DFT results

PBE gives Ga substituting for Si in a sheet of Si2CO2 (1 in 8) (remark: doubtful: it includes the strain energy of another functional's geometry) a ΔE_sub of 3.15 eV.
PBE predicts that a substitutional arsenic impurity at the carbon site (AsC) (site 4 of 5) in ordered Sn0.2Si0.8C [R3m, no. 160] (1 of 15 replaced) has a ΔE_sub of 2.52 eV.
PBEsol predicts that a substitutional copper impurity at the magnesium site (CuMg) in cubic double perovskite barium magnesium tungstate (1 of 4 replaced) has a ΔE_sub of 5.23 eV.
PBEsol gives Ge substituting for Al (site 1 of 2) in Li9Al4 [P-1] (1 in 8) a ΔE_sub of -0.73 eV.
PBE+D3(BJ) predicts that a substitutional selenium impurity at the bromine site (SeBr) in LiH2OBr [Cmcm, no. 63] (1 of 8 replaced) (remark: doubtful: it includes the strain energy of another functional's geometry) has a ΔE_sub of 2.97 eV.
PET-OMat-S (machine-learned potential) gives a substitutional manganese impurity at the titanium site (MnTi) in ZrTi2N3 [P-3m1, no. 164] (1 of 8 replaced) a ΔE_sub of 3.26 eV.
PBE+D3(BJ) predicts that a substitutional iodine impurity at the selenium site (ISe) (site 1 of 3) in ordered BiTe0.5Se0.5 [P3m1, no. 156] (1 of 9 replaced) (remark: doubtful) has a ΔE_sub of 0.31 eV.
LDA gives a substitutional aluminum impurity at the tin site (AlSn) in ordered Sn0.25Si0.75 [R-3m, no. 166] (1 of 8 replaced) (remark: doubtful: it includes the strain energy of another functional's geometry) a ΔE_sub of -0.08 eV.